{"compound": "*Si2H6 + *Cl → *SiH3SiH2 + *HCl on the mixed Si/Ti-terminated Ti5Si3(0001) surface", "method": "harmonic transition-state theory on rev-vdW-DF2", "remark": "this method missed its lab check on barriers; the program warned about an electronic state; a much lower path may exist", "log10 of the site-normalized forward rate constant in s⁻¹ at unit coverages, 200 °C": -20.2, "log10 of the site-normalized forward rate constant in s⁻¹ at unit coverages, 300 °C": -14.3, "log10 of the site-normalized forward rate constant in s⁻¹ at unit coverages, 400 °C": -10.1, "log₁₀(k_−1/s⁻¹), reverse step, per site with θ = 1 for each reacting adsorbate, T = 300 °C": 5.0}
{"compound": "wurtzite GaN", "space_group": "P63mc", "system": "Zn on Ga's site next to a vacancy of Ga, charge -1, spin 3/2, about C1 symmetry, nucleus: Ga with 4 N at 1.93 to 1.95 Å, 5.16 Å from the atom with the most spin", "method": "DD-PBE0 on HSE06 geometries", "remark": "the sign means little, as η is near 1", "⁶⁹Ga quadrupole coupling constant [MHz]": -8.68}
{"compound": "monoclinic zirconium dioxide", "system": "Se_O, 3-fold Zr-coordinated O site, mean distance 2.09 Å, total magnetic moment 1 μB for q = +3 and 0 μB for q = +2", "method": "DD-r2SCAN", "remark": "it has rearranged away from the named sites; one charge is never the lowest (negative U); such values missed their lab check", "FWHM at 0 K of the luminescence from electron capture by a centre of charge +3 [eV]": 0.53}
{"compound": "hydrogenated amorphous silicon-carbon alloy (a-SiC:H) with 42 at.% H (model composition Si40C44H60)", "system": "reaction Si-CH3 + CH3OH → Si-OCH3 + CH4 of one molecule with one Si-CH3 bond, at one 1.85 Å bond picked for a low transition state, with the attacked Si bonded to 4 C, and the leaving C to 3 H and 1 Si at angles of 105°, 111° and 116° to the bond, at the transition state", "method": "r2SCAN+rVV10", "remark": "the glass is a bond-switching model", "attacked-Si Bader charge [e]": 2.81, "net atomic charge of the leaving C from Bader analysis [e]": -0.64, "Bader charge on the O atom of the molecule [e]": -1.31, "QTAIM charge of the transferred H atom [e]": 0.50}
{"compound": "one Mg adatom at the A step of Pd(111), the step with a square microfacet", "method": "transition-state theory on PBEsol", "remark": "the same calculation in r2SCAN+rVV10 missed its lab check on barriers", "rate constant k(25 °C) per path for descent of the step by hopping [s⁻¹]": 3000, "rate constant k(100 °C) per path for descent of the step by hopping [s⁻¹]": 190000, "rate constant k(250 °C) per path for descent of the step by hopping [s⁻¹]": 2.2e+07, "rate constant k(400 °C) per path for descent of the step by hopping [s⁻¹]": 3e+08}
{"compound": "the gas-phase ligand exchange HfHI3 + SiH4 → HfH2I2 + SiH3I", "method": "CCSD(T)//ωB97X-D3(BJ)", "remark": "not checked against measurements", "ΔH of reaction at 298 K [kJ mol⁻¹]": 131.4}
{"compound": "shorted KNbO3-based FeCAP (P4mm phase, (001) orientation) with Pt(001) electrodes", "system": "16 cation planes thick, ending in NbO2 below and KO above, fcc Pt strained to fit the film, abrupt single-domain model, polarized toward the top interface, reached by spontaneous reversal from the opposite polarity, at the interface that the polarization points away from", "method": "r2SCAN+rVV10", "remark": "not checked against measurements", "interlayer spacing between the last cation layer of the film and the first electrode layer [Å]": 2.22, "interface-plane rumpling on the electrode side [Å]": 0.00, "QTAIM charge per unit area on the closer half of the electrode [e/nm²]": -0.44, "average Bader charge of the film's outermost O atoms [e]": -1.14, "maximum protrusion of film oxygen beyond the film's outermost cations [Å]": 0.04}
{"compound": "atomic Si on a single PtS2 sheet (1T polytype, isolated adatom)", "method": "rev-vdW-DF2", "remark": "the same calculation in r2SCAN+rVV10 missed its lab check on barriers", "ΔE_hop, easy direction [eV]": 0.226}
{"compound": "Hf0.25Zr0.75O2:Ga (Pca2₁, 6.25% cation-site substitution, 1.56% of O sites vacant for charge balance)", "system": "σ = 0, Zr23Hf7Ga2O63 SQS (one configuration), monodomain, direction 1 = longest axis, direction 3 = +P defined from the fluorite structure", "method": "DFT-PBEsol", "remark": "not checked against measurements", "piezoelectric constant e33 [C m⁻²]": -1.18, "piezoelectric constant e31 [C m⁻²]": -1.19, "piezoelectric constant e32 [C m⁻²]": -1.66, "piezoelectric constant e15 [C m⁻²]": -0.22, "piezoelectric constant e24 [C m⁻²]": 1.00}
{"compound": "HCOO on N(CH3)2-precovered Mo(110) (2.7 N(CH3)2/nm²)", "system": "supercell area of 1.12 nm²", "method": "rev-vdW-DF2", "shortest interfacial O–Mo bond, adsorbate O to surface Mo [Å]": 2.14, "shortest interfacial C–Mo bond, adsorbate C to surface Mo [Å]": 2.29, "longest intra-adsorbate O-C bond length [Å]": 1.38, "C–H bond distance in the adsorbate [Å]": 1.10}
{"compound": "third intermediate in the aqueous cleavage of the Si-B bond of SiF3-BH3⁻ (a cluster model of boron-doped silicon) by OH⁻", "system": "3 further explicit waters, etchant at 1 mol/L, associative path; at this point: adduct", "method": "B3LYP-D4/C-PCM", "remark": "continuum solvation is poor at so high a charge", "r(Si–B_leaving) [Å]": 2.265, "new Si–O bond length [Å]": 1.612, "angle between the newly formed bond and the leaving-group bond [°]": 127}
{"compound": "cubic yttria", "system": "H_i–H_i pair, charge +1, spin 1/2, about C1 symmetry, nucleus: Y with 6 O at 2.28 to 2.30 Å and 1 H at 2.44 Å, 2.44 Å from the atom with the most spin", "method": "PBEsol on HSE06 geometries", "remark": "this charge is never the stable one; the isotropic part lacks core polarization", "isotropic part of the ⁸⁹Y hyperfine tensor [MHz]": 6.47, "⁸⁹Y dipolar hyperfine coupling constant T (A∥ = A_iso + 2T) [MHz]": -0.19}
{"compound": "In-Zn-O in the amorphous phase (In:Zn at. ratio 5:1)", "system": "102 O atoms, quenched sample no. 3, free of defects", "method": "LAK on r2SCAN geometries", "remark": "such values missed their lab check; a learned potential made the glass", "¹⁷O C_Q magnitude averaged over all sites [MHz]": 2.66, "¹⁷O QCC C_Q (mean magnitude over the 27 oxygen atoms coordinated to 3 metal centers) [MHz]": 3.95, "¹⁷O QCC C_Q (mean magnitude over the 73 oxygen atoms coordinated to 4 metal centers) [MHz]": 2.20}
{"compound": "wurtzite AlN(0001) capacitor with shorted WSi2(110) electrodes", "system": "8 cation planes thick, tetragonal WSi2 strained to fit the film, abrupt single-domain model, polarized from bottom to top, with one N moved from the film's outermost layer into the electrode at the top interface, one per 75 Å², neutral cell", "method": "r2SCAN+rVV10", "remark": "not checked against measurements; an electrode reconstructed", "minimum vacancy–tungsten separation after structural relaxation [Å]": 2.97, "minimum vacancy–aluminum separation after structural relaxation [Å]": 1.75, "optimised nearest-neighbour separation of the displaced nitrogen from tungsten [Å]": 2.01, "optimised nearest-neighbour separation of the displaced nitrogen from silicon [Å]": 1.80}
{"compound": "α-cristobalite SiO2(101) with 4.9 single silanols per nm²", "system": "band of the O-H stretch of weakly hydrogen-bonded OH bonded to Si (the lower in wavenumber of 2 such; one mode per cell) at the reacting site before the step O-H* + Hf(NEtMe)4 → O-Hf(NEtMe)3* + HNEtMe, 1.6 nm² cell", "method": "rev-vdW-DF2", "remark": "not checked against measurements", "IR intensity per cell with the field normal to the surface [km/mol]": 17}
{"compound": "Ge diffusion along the coincidence interface of Rh(111) with Ti-terminated TiN(111)", "system": "matched at 16:13 surface cells, rotated by 13.9°, TiN strained by -0.4% and -0.4%", "method": "RPBE", "remark": "the same calculation in r2SCAN missed its lab check; an idealized interface; metastable, as the host can rebuild around the defect", "sum of migration energy along [-101] and any defect formation energy [eV]": 2.61, "sum of migration energy along [1-21] and any defect formation energy [eV]": 2.61, "activation energy in the easiest direction minus the bulk value [eV]": -0.25, "minimum Qgb plus segregation energy, relative to lattice diffusion [eV]": -0.35}